First-principles data

At the r2SCAN+rVV10 with HSE06 band edges level, a Cl interstitial in rock salt PbS (remark: a lower state may be missing; this method missed its lab check) shows a lower limit of the stable charge states of -1 e.
According to HSE, Re incorporated on the Hf sublattice in HfSiO4 in No. 141 (remark: the carriers may be the host's own; a charge may not be stable) has a lower limit of the stable charge states of -3 e.
According to DD-RSH-CAM, W on Si's site in Si2CN4 in Aea2 (remark: the carriers may be the host's own; a charge may not be stable) has a lower limit of the stable charge states of -4 e.
According to DD-RSH-CAM, F on P's site in Ga3AlP4 in P-43m (an ordered alloy) (remark: a charge may not be stable) has a lower limit of the stable charge states of -2 e.
At the r2SCAN with HSE06 band edges level, an As interstitial in Zn4SeS3 in No. 215 (ordered phase of the alloy) (remark: a lower state may be missing; a further charge may be stable) shows a lower limit of the stable charge states of -1 e.
At the HSE level, Mg incorporated on the Ba sublattice in rhombohedral BaTiO3 (remark: a further charge may be stable) shows a lower limit of the stable charge states of 0.00 e.
According to HSE, B on Te's site in Mg3CdTe4 in P-43m (an ordered alloy) (remark: a further charge may be stable) has a lower limit of the stable charge states of -2 e.
At the r2SCAN+rVV10 with HSE06 band edges level, Sc incorporated on the Mo sublattice in 3R-MoS2 (remark: a charge may not be stable; this method missed its lab check) shows a lower limit of the stable charge states of -3 e.
According to DD-RSH-CAM, Li incorporated on the Zr sublattice in Pb2ZrTiO6 in No. 160 (remark: a further charge may be stable) has a lower limit of the stable charge states of -3 e.
At the DD-RSH-CAM level, a Pd interstitial in ZrSiO4 in No. 141 (remark: a further charge may be stable; a lower state may be missing; the carriers may be the host's own; a charge may not be stable; this method missed its lab check) shows a lower limit of the stable charge states of -3 e.
According to DD-RSH-CAM, an Au interstitial in fluorite CaF2 (remark: a lower state may be missing; the guest may have taken a host atom's site; a further charge may be stable; this method missed its lab check) has a lower limit of the stable charge states of -1 e.
According to DD-RSH-CAM, Na incorporated on the Mg sublattice in MgZnSe2 in No. 115 (ordered phase of the alloy) (remark: this method missed its lab check) has a lower limit of the stable charge states of -1 e.
At the HSE level, Gd incorporated on the Sb sublattice in orthorhombic Sb2Se3 (at the 4c position, 6 × Se at ⟨d⟩ = 2.95 Å) (remark: a charge may not be stable; the carriers may be the host's own) shows a lower limit of the stable charge states of -2 e.
According to r2SCAN with HSE06 band edges, W incorporated on the Zr sublattice in HfZrO4 in No. 65 (remark: a charge may not be stable; the carriers may be the host's own; a further charge may be stable) has a lower limit of the stable charge states of -3 e.
According to HSE, Li incorporated on the Sr sublattice in Aurivillius-phase SrBi2Ta2O9 in No. 36 (remark: not checked against measurements) has a lower limit of the stable charge states of -1 e.
According to r2SCAN with HSE06 band edges, an Au interstitial in sellaite (MgF2) (remark: a further charge may be stable; a lower state may be missing) has a lower limit of the stable charge states of -1 e.
According to DD-RSH-CAM, Sr incorporated on the In sublattice in InAl3P4 in No. 215 (ordered phase of the alloy) (remark: a further charge may be stable; this method missed its lab check) has a lower limit of the stable charge states of -1 e.